First-principles data

A Sc-on-W substitution (Sc$_\text{W}$) (site 2 of 2) in TiW$_2$NbO$_8$ in Pmm2, No. 25 (site fraction 1/4) was studied in DFT-HSE06, where its energy of substitution equals -7.12 eV.